r2SCAN+rVV10 run on Au3Rb6BrCl2 [C2/m, no. 12] finished: electrons per atom (filled shells, Rb 4p) = 6.0, band centre from the valence band top (filled shells, Rb 4p) = -9.87 eV, electrons per atom (filled shells, Au 5d) = 10, band centre from the valence band top (filled shells, Au 5d) = -1.16 eV, electrons per atom (filled shells, Br 4p) = 5.8, band centre from the valence band top (filled shells, Br 4p) = -1.65 eV
r2SCAN meta-GGA run on Hf5C4N [Immm, no. 71] finished: electrons per atom (filled shells, Hf 5d) = 2.6, band centre from the Fermi level (filled shells, Hf 5d) = -4.08 eV, electrons per atom (filled shells, C 2p) = 3.4, band centre from the Fermi level (filled shells, C 2p) = -3.32 eV, electrons per atom (filled shells, N 2p) = 4.2, band centre from the Fermi level (filled shells, N 2p) = -4.77 eV
r2SCAN meta-GGA run on intermetallic HfCu4Zn4 [I4/mmm, no. 139] finished: electrons per atom (filled shells, Hf 5d) = 3.7, band centre from the Fermi level (filled shells, Hf 5d) = -2.50 eV, electrons per atom (filled shells, Cu 3d) = 9.7, band centre from the Fermi level (filled shells, Cu 3d) = -3.38 eV, electrons per atom (filled shells, Zn 3d) = 10, band centre from the Fermi level (filled shells, Zn 3d) = -7.67 eV
r2SCAN meta-GGA run on TiNi5Al2 [I4/mmm] finished: electrons per atom (filled shells, Ti 3d) = 2.9, band centre from the Fermi level (filled shells, Ti 3d) = -2.76 eV, electrons per atom (filled shells, Ni 3d) = 8.9, band centre from the Fermi level (filled shells, Ni 3d) = -2.34 eV, electrons per atom (filled shells, Al 3p) = 2.5, band centre from the Fermi level (filled shells, Al 3p) = -4.64 eV